{"formula": "monoclinic HfO2", "sg": "P21/c", "case": "In on Hf's site next to Zr on Hf's site, charge +1, spin 1, about C1 symmetry, nucleus: O with 3 Hf at 2.10 to 2.15 Å and 1 O at 2.32 Å, 5.05 Å from the atom with the most spin", "xc": "PBEsol on HSE06 geometries", "¹⁷O Fermi contact term [MHz]": -15.4, "¹⁷O dipolar hyperfine coupling T (A∥ = a_iso + 2T) [MHz]": -24.0, "oxygen-17 quadrupole coupling constant (QCC) [MHz]": -4.57, "spin density integrated over the atom's Voronoi cell [electrons]": 0.312}